Q: What does r2SCAN+rVV10 give for a (010) slab of AlGa₃SeTe₅ (Cm, no. 8) (4.1 Å thick film)?
A: The valence band maximum below the vacuum level is 5.70 eV.

Task: estimate the DFT (PBEsol) result for SrSbO₃ (R3, no. 146) (remark: doubtful).
Answer: orientationally averaged effective hole mass (harmonic average) 4.938 m₀